Computed values

| compound | system | method | adsorbate Mo–H bond length [Å] |
|---|---|---|---|
| Mo(cyclo[C(CHCH3)CHCHCHCHCH])(PhEt) adsorbed on Mo(110) precovered with 9.1 O per nm² | 1.75 nm² cell, PhEt: ethylbenzene | rev-vdW-DF2 | 1.92 |